The 13 O atoms (those within 4 Å of the defect) at an O vacancy holding one H (charge +1; as H on metal; the missing O was bonded to 1 In, 2 Ga and 1 Zn; nearest metals Ga at 1.9 Å, Zn at 2.1 Å, In at 2.3 Å, Ga at 2.5 Å and Ga at 2.9 Å) in amorphous InGaZnO4 was studied in r2SCAN (remark: not checked against measurements; a learned potential made the glass; without the cell's charged background, about 0.2 eV higher per unit of positive charge), where its mean initial-state O 1s binding-energy shift (relative to the same atoms without the defect) equals 0.15 eV.